DFT results

When a film of LiPd(0001) (P-6m2) on La₂GeI₂(0001) (R-3m) is calculated with r²SCAN+rVV10 (remark: this method failed a lab check: work of separation), the work of separation W_sep is 0.497 J m⁻².
When a film of arsenic telluride (201) (C2/m) on strontium selenide (100) (Fm-3m) is calculated with r²SCAN+rVV10, the work of separation W_sep is 0.278 J m⁻², the closest atomic contact across the interface is 3.41 angstrom and the dipole-induced potential shift at the interface is 0.323 eV.
When a film of SrTl(110) (Pm-3m) on iridium monosilicide (010) (Pnma) is calculated with r²SCAN+rVV10, the work of separation W_sep is 2.17 J m⁻², the closest atomic contact across the interface is 2.69 angstrom and the work function of SrTl minus that of IrSi is -1.93 eV.
We ran r²SCAN+rVV10 on a film of vanadium nitride (100) (Fm-3m) on RbHoS₂(0001) (R-3m) (remark: this method failed a lab check: work of separation) and found that its work of separation W_sep is 0.284 J m⁻².
We ran r²SCAN+rVV10 on a film of hafnium dodecaboride (110) (Fm-3m) on scandium tantalate (110) (P2/c) (remark: this method failed a lab check: work of separation) and found that its work of separation W_sep is 2.14 J m⁻².
We ran r²SCAN+rVV10 on P42/nmc HfO2(100) on F-43m SiC(110) and found that its work of separation W_sep is 2.44 J m⁻², its closest atomic contact across the interface is 1.66 angstrom and its dipole-induced potential shift at the interface is -2.94 eV.
When a film of cobalt monosilicide (100) (P2₁3) on RbLaS₂(10-14) (R-3m) is calculated with r²SCAN+rVV10 (remark: this method failed a lab check: work of separation), the work of separation W_sep is 1.31 J m⁻².
When a film of potassium sulfide (111) (Fm-3m) on germanium(111) (Fd-3m) is calculated with r²SCAN+rVV10, the work of separation W_sep is 0.496 J m⁻², the closest atomic contact across the interface is 2.29 angstrom and the dipole-induced potential shift at the interface is -2.56 eV.
When a film of barium triselenide (001) (P-42₁m) on tantalum oxynitride (100) (P2₁/c) is calculated with r²SCAN+rVV10, the work of separation W_sep is 0.825 J m⁻², the closest atomic contact across the interface is 2.72 angstrom and the dipole-induced potential shift at the interface is -0.357 eV.
We ran r²SCAN+rVV10 on a film of InGaAs₂(001) (P-4m2) [zincblende (100)] on Ga₂AsP(100) (P-4m2) [zincblende (110)] and found that its work of separation W_sep is 0.857 J m⁻², its closest atomic contact across the interface is 2.35 angstrom and its dipole-induced potential shift at the interface is -1.02 eV.
When a film of lanthanum yttrium oxide (001) (Pnma) on germanium telluride (100) (Fm-3m), lattice match 3 is calculated with r²SCAN+rVV10, the work of separation W_sep is 0.961 J m⁻², the closest atomic contact across the interface is 1.90 angstrom and the dipole-induced potential shift at the interface is -1.83 eV.
We ran r²SCAN+rVV10 on a film of silicon(100) (Fd-3m) on cesium lead bromide (010) (Pnma) and found that its work of separation W_sep is 0.904 J m⁻², its closest atomic contact across the interface is 2.28 angstrom and its dipole-induced potential shift at the interface is -0.632 eV.
When a film of RbO(001) (Immm) on copper indium sulfide (101) (I-42d) is calculated with r²SCAN+rVV10, the work of separation W_sep is 0.476 J m⁻², the closest atomic contact across the interface is 3.23 angstrom and the dipole-induced potential shift at the interface is -3.88 eV.
When a film of hafnium trisulfide (001) (P2₁/m) on nickel tungstate (120) (P2/c) is calculated with r²SCAN+rVV10, the work of separation W_sep is 0.351 J m⁻², the closest atomic contact across the interface is 2.74 angstrom and the dipole-induced potential shift at the interface is -0.770 eV.
We ran r²SCAN+rVV10 on a film of Ca₂PI(0001) (R-3m) on gadolinium niobate (22-1) (C2/c) and found that its work of separation W_sep is 0.615 J m⁻², its closest atomic contact across the interface is 2.40 angstrom and its dipole-induced potential shift at the interface is 0.0553 eV.
We ran r²SCAN+rVV10 on a film of CaTi₂O₄(001) (Cmcm) on ruthenium aluminide (100) (Pm-3m) and found that its work of separation W_sep is 3.28 J m⁻², its closest atomic contact across the interface is 2.00 angstrom and its work function of CaTi₂O₄ minus that of RuAl is -1.57 eV.
We ran r²SCAN+rVV10 on a film of hafnium dodecaboride (100) (Fm-3m) on tantalum oxynitride (100) (P2₁/c) (remark: this method failed a lab check: work of separation) and found that its work of separation W_sep is 2.35 J m⁻².
We ran r²SCAN+rVV10 on a film of Hf₂Ge(112) (I4/mcm) on TcP₃(100) (Pnma) (remark: this method failed a lab check: work of separation) and found that its work of separation W_sep is 3.41 J m⁻².
When a film of beryllium oxide (10-10) (P6₃mc) on chromium triiodide (0001) (R-3) is calculated with r²SCAN+rVV10, the work of separation W_sep is 0.287 J m⁻², the closest atomic contact across the interface is 3.25 angstrom and the dipole-induced potential shift at the interface is 0.0580 eV.
When a film of calcium telluride (100) (Fm-3m) on copper aluminum disulfide (110) (I-42d) is calculated with r²SCAN+rVV10, the work of separation W_sep is 0.457 J m⁻², the closest atomic contact across the interface is 2.70 angstrom and the dipole-induced potential shift at the interface is -1.13 eV.
When a film of RbLuS₂(10-14) (R-3m) on thallium bismuth sulfide (10-14) (R-3m) is calculated with r²SCAN+rVV10, the work of separation W_sep is 0.928 J m⁻², the closest atomic contact across the interface is 2.70 angstrom and the dipole-induced potential shift at the interface is -0.601 eV.
We ran r²SCAN+rVV10 on a film of MnGa(001) (P4/mmm) on dititanium carbide (100) (Fd-3m) and found that its work of separation W_sep is 3.07 J m⁻² and its closest atomic contact across the interface is 2.05 angstrom.
We ran r²SCAN+rVV10 on a film of zirconium trisulfide (001) (P2₁/m) on potassium sulfate (010) (Pnma) and found that its work of separation W_sep is 0.269 J m⁻², its closest atomic contact across the interface is 3.08 angstrom and its dipole-induced potential shift at the interface is 0.0307 eV.
When a film of copper(111) (Fm-3m) on Ti₃InN(100) (Pm-3m) is calculated with r²SCAN+rVV10, the work of separation W_sep is 2.90 J m⁻², the closest atomic contact across the interface is 2.16 angstrom and the work function of Cu minus that of Ti₃InN is 1.35 eV.